First-principles data

Q: What does PBEsol give for Cu_{Pt} (q = 0) in L11 PtCu (calculated in a cell of 32 atoms)?
A: The N(E) within ~0.4 eV of EF is 0.501 states/eV per atom.

Q: What does LDA give for a neutral B vacancy (site 2 of 2) in YSc3B8 [P6/mmm] (24-atom cell)?
A: The N(E) within ~0.4 eV of EF is 0.343 states/eV per atom.

Task: estimate the PBE+D3(BJ) result for Al substituting for Zr in TaZrSe4 [C2/c] (16.7% Al).
Answer: N(E) within ~0.4 eV of EF 0.366 states/eV per atom

Task: estimate the r2SCAN+D3(BJ)-ATM result for B_{Si} (site 1 of 3) in orthorhombic Si3C [Imm2] (dopant: B, 3.33%).
Answer: N(E) within ~0.4 eV of EF 0.092 states/eV per atom

Task: estimate the r2SCAN+D3(BJ) result for Nb_{W} (q = 0) (next to 3 S and 3 Se) in triclinic NbWS3Se [P1] (calculated in a cell of 24 atoms).
Answer: N(E) within ~0.4 eV of EF 0.459 states/eV per atom

Task: estimate the r²SCAN result for a neutral Os vacancy in Os [P63/mmc] (under +1.5% of biaxial strain in the (0001) plane, 36-atom cell).
Answer: N(E) within ~0.4 eV of EF 0.621 states/eV per atom

Q: What does WC give for cubic CoRuAl2 [Fm-3m] (remark: doubtful)?
A: The N(E) within ~0.4 eV of EF is 0.509 states/eV per atom.

Task: estimate the optB88-vdW result for Fe2PdCo3Ni3 [P31m].
Answer: N(E) within ~0.4 eV of EF 1.188 states/eV per atom, spin polarisation of the electronic states near the Fermi level -56.39 % and largest local magnetic moment (spin contribution) 2.513 μB

Q: What does r²SCAN give for O substituting for N in Hf2CN [R-3m] (1 in 7)?
A: The N(E) within ~0.4 eV of EF is 0.217 states/eV per atom.

Q: What does PBE give for TiRu3O8 [Cmmm]?
A: The N(E) within ~0.4 eV of EF is 0.635 states/eV per atom.

Q: What does r2SCAN+rVV10 give for Cd_{Al} in tetragonal Mo2CuNiAl8 [P4/mmm] (substituted fraction x = 1/16)?
A: The N(E) within ~0.4 eV of EF is 0.211 states/eV per atom.

Task: estimate the r²SCAN result for P_{S} in tetragonal ThSiS [I4/mmm] (substituted fraction x = 1/10).
Answer: N(E) within ~0.4 eV of EF 0.190 states/eV per atom

Task: estimate the r²SCAN result for a neutral Y vacancy in YRu3B2 [P6/mmm] (36-atom cell).
Answer: N(E) within ~0.4 eV of EF 0.786 states/eV per atom

Q: What does r²SCAN give for O substituting for N in Hf3ZrC2N2 [I4/mmm] (1 in 8)?
A: The N(E) within ~0.4 eV of EF is 0.212 states/eV per atom.

Q: What does PBE give for MnP-type PdSi?
A: The N(E) within ~0.4 eV of EF is 0.263 states/eV per atom.

Task: estimate the PBEsol result for O_{i} (q = 0) in trigonal Al2Cu [P-3m1] (calculated in a cell of 27 atoms).
Answer: N(E) within ~0.4 eV of EF 0.271 states/eV per atom